Calculated properties

A surface Ta atom (bonded to 10 Ta, and to O of the adsorbate; 0.1 Å above the adsorbate-free surface's top heavy atom; one of 2 alike) beside the adsorbed product of the step OMe* → H2C=O* + H* (earlier: OMe is adsorbed alone) on clean Ta(110) (θ = 0.81 nm⁻²) was studied in r²SCAN+rVV10 (remark: the product may have lower forms), where its smallest bonded Ta–Ta distance equals 2.81 Å, its longest Ta–Ta bond equals 3.45 Å and its distance from surface Ta to the bonded O atom of the adsorbate equals 2.08 Å.